Compound	System	Theory	Remark	Effective electron correlation energy, U_eff, of the defect in charge state -2 [eV]
near-interface Ga vacancy, SiO<sub>2</sub> on the polar faces of GaN	1.2 Å inside GaN from its N-polar (000-1) interface with SiO<sub>2</sub> (interface 2), bonded to 4 N	r²SCAN	one site in one model; the defect moves or rebonds away from this site; not converged with the cell's size; an unsure charge correction; the same calculation in HSE06 missed its lab check	0.24